anatase (titania), Cu atom occupying a Ti lattice site (Cu_{Ti}), charge 0, spin 3/2, about C2v symmetry, nucleus: O with 2 Ti at 1.92 Å and 1 Cu at 1.97 Å, 1.97 Å from the atom with the most spin | PBEsol on HSE06 geometries (remark: a lower, rearranged state exists) | a_iso(¹⁷O) -14.2 MHz | b(¹⁷O) in A∥ = a + 2b -9.61 MHz | atomic spin population (Voronoi partitioning) 0.184 electrons
aqueous reaction of [Ge(C₆H₄O₂)(OH)₃]⁻ with H₂O to give [Ge(C₆H₄O₂)(OH)₄]²⁻ and H⁺, ligand, in any protonation state: catecholate | ωB97M-V/SMD//B3LYP-D4 with 12 explicit outer waters (remark: this method missed its lab check; the method's mean absolute error on like measurements is 1.6 log units) | negative base-10 logarithm of the acid dissociation constant at 25 °C 7.0 | Δ_rG° at 25 °C 40.0 kJ/mol
amorphous In-Ga-Zn oxide (In:Ga:Zn = 10:1:1), In atom (bonded to 6 O; 3.15 Å from the defect) at an O vacancy holding two H (charge 0; as two H on metals; the missing O was bonded to 2 In, 1 Ga and 1 Zn; nearest metals Ga at 2.2 Å, Zn at 2.2 Å, In at 2.2 Å, In at 2.3 Å and In at 3.6 Å) | LAK on r2SCAN geometries (remark: such values missed their lab check, which had only other elements; a learned potential made the glass) | QCC C_Q for In-115 -135 MHz
gas-phase reaction MoOF4 + Si(NH2)(OSiH3)3 → Mo(NHSi(OSiH3)3)(OH)F4, second reactant: a molecular model of an amino group on oxide; surface modeled: silicon oxynitride | PBE0-D3(BJ)//ωB97X-D3(BJ) (remark: not checked against measurements) | ΔH‡ (298 K, singlet path, vs. separated reactants) 126.0 kJ/mol
(101̄0) 180° domain wall in wurtzite MgSe, zigzag 180° wall with IDB* atomic structure, -3% biaxial strain ⊥ P_s | r2SCAN+rVV10 (remark: not checked against measurements; small changes of the gap are unreliable) | theoretical band gap E_g (of a single domain, on the supercell's k-mesh) 3.36 eV | theoretical band gap E_g (with the walls, on the supercell's k-mesh) 3.40 eV | valence-band offset relative to a single domain -0.01 eV | conduction-band edge shift relative to a single domain 0.04 eV
antipolar orthorhombic Pbca HfO₂, in-plane cell vectors of the polar phase's (001) plane scaled by +1% biaxial strain, own orientation of lowest energy | HSE06 on r2SCAN+rVV10 geometries (remark: not checked against measurements) | ΔE relative to the polar Pca2_1 film -12.9 meV per formula unit
Os(OH)₂ + OH dissociation channel of the isolated Os(OH)₃ molecule | B2GP-PLYP-D3(BJ)//ωB97X-D3(BJ) (remark: not checked against measurements; includes a large, rough spin-orbit shift; a ground state's spin is unsure) | bond dissociation energy at 0 K 3.50 eV
a C dangling bond (backed by three C, a C on a Si site of the top layer) near the interface of SiO2 on the polar faces of 4H-SiC (model 4), 0.9 Å into the 4H-SiC from interface 1, the Si face, (0001), of 4H-SiC against SiO2, total charge 0, reaction: C• + HCl → C-Cl + H | r2SCAN+rVV10 (remark: one path at one site in one model; not checked against measurements) | relative energy of the initial state (zero: separated neutral dangling bond and HCl gas molecule) 0.39 eV | E_TS relative to neutral DB + HCl(g) 1.73 eV | E_FS − E(DB⁰) − E(HCl, gas) 1.65 eV | energy of the separated products relative to the separated reactants 1.74 eV
thermal ALD of Rh on Rh(111) from Rh(acac)(CO)2, then O3, then H2, doses: 10 Pa for 2 s then 100 Pa for 10 s then 100 Pa for 10 s, with 5 s purges, acac: acetylacetonate | a mean-field microkinetic model on r2SCAN+rVV10//rev-vdW-DF2 (worse than guessing on published processes) (remark: this model missed its lab check; the model has no sink for the precursor's carbon, so any that stays limits growth; the slab's lower magnetic state isn't used; unlimited, CVD-like growth from an endless supply of gas, with solid C favoured) | net Rh GPC at 400 °C 19 atoms/nm²
cubic-derived (Fm-3m) ZrO₂ (100) film with 6 layers of metal ions and vacuum on both sides, unpassivated, symmetry enforced | r2SCAN+rVV10 (remark: not checked against measurements; keeps its phase only while its symmetry is held) | interlayer spacing between cation layers 1 and 2 (numbered from the surface, averaged over both faces) 2.468 Å | interlayer spacing between cation layers 2 and 3 (numbered from the surface, averaged over both faces) 2.566 Å | interlayer spacing between cation layers 3 and 4 (numbered from the surface, averaged over both faces) 2.533 Å
surface decomposition of SiI₄* to SiI₃* + I* on the Si termination of TiSi₂(111) in the C54 phase | RPBE//rev-vdW-DF2 (remark: the saddle is mainly another motion than the bond's breaking; the reactant is unbound in this method, so this means little) | forward barrier E_a,fwd, referenced to the adsorbed reactant 0.22 eV
amorphous In-Ga-Zn oxide (In:Ga:Zn = 1:3:2), O atom (bonded to 1 In, 2 Ga and 1 Zn; 2.40 Å from the defect) at an O vacancy holding two H (charge +2; as one H on metal and a hydroxyl; the missing O was bonded to 2 In and 1 Ga; nearest metals Ga at 1.9 Å, In at 2.1 Å, In at 2.2 Å, Ga at 3.2 Å and Ga at 3.2 Å) | r2SCAN (remark: not checked against measurements; a learned potential made the glass; without the cell's charged background, about 0.2 eV higher per unit of positive charge; with the core hole its sign may differ) | ΔE_B(O 1s, initial state) with respect to the pristine-film O average 0.86 eV | initial-state ΔBE(O 1s) vs. the same atom without the defect 0.68 eV
amorphous SiO2 with 1.4 free OH per nm², etch step (*O)SiF3 + HF(g) → *OH + SiF4(g) (HF breaking the last Si-O back bond, with a neighbouring group of the surface as the proton's relay; once the site has reacted with 2 HF), at the Si that starts bonded to F at 1.56, F at 1.57, F at 1.58 and O at 1.59 Å, whose 1.59 Å bond breaks, 1.45 nm² cell | HSE06-D3(BJ)//r2SCAN+rVV10 with a ωB97M-V cluster correction (remark: not checked against measurements; one patch of a glass that a learned potential made; one site of one small amorphous model; the surface is metastable, as it has a lower form) | pre-reaction adsorption energy (negative = favorable) -0.42 eV | net energy change from isolated reactants to isolated products 0.06 eV | E(adsorbed products) − E(separated reactants) -0.26 eV | desorption energy of the gas-phase product 0.32 eV
orthorhombic molybdenum nickel boride, r2SCAN-optimized geometry with lattice parameters a < b < c | HSE06 | ρ₀λ product along a (constant mean free path approximation) 17.4 ×10⁻¹⁶ Ω m² | b-axis ρ₀λ figure of merit in the constant-mean-free-path approximation 18.2 ×10⁻¹⁶ Ω m² | ρλ along the c axis at constant λ 19.2 ×10⁻¹⁶ Ω m² | resistivity-mean free path product ρλ in the constant-λ approximation (from the orientationally averaged conductivity) 18.2 ×10⁻¹⁶ Ω m²
an O vacancy with added S near the interface of amorphous Al2O3 on amorphous InGa3Zn2O8, 0.3 Å into the amorphous InGa3Zn2O8 from interface 1 | r2SCAN (remark: one site in one model; a metastable level in HSE06; the glass itself may hold the carrier; includes a wider rearrangement of the stack; an unsure charge correction; the same calculation in HSE06 missed its lab check) | +3/+2 trap level above the valence band edge of amorphous InGa₃Zn₂O₈ 0.22 eV
Cl adsorbed on clean GaAs(110), coverage 5.9 nm⁻², reaction Cl(g) → Cl(surface), cell area 1.35 nm² | r2SCAN+rVV10 (remark: this method missed its lab check on metals; a rebuilt layer, which a real surface needn't reach) | mean reaction energy between zero coverage and this coverage -3.32 eV